Calculated properties

Ga2Zr4CN (P-3m1, no. 164) by WC (remark: doubtful: it includes the strain energy of another functional's geometry) => formation enthalpy -1.1 eV/atom